Calculated properties

α-quartz SiO2 [P3221], Zn on Si's site, charge -1, spin 1/2, about C2 symmetry, nucleus: O with 2 Si at 1.61 to 1.62 Å, 2.69 Å from the atom with the most spin, mean of 2 alike by PBEsol on HSE06 geometries => ¹⁷O A_iso -0.91 MHz, uniaxial hyperfine constant b of the oxygen-17 nucleus (A∥ = a + 2b) -1.87 MHz, ¹⁷O NQCC -5.08 MHz, ∫(ρ↑ − ρ↓) dV over the atom's Voronoi cell 0.010 electrons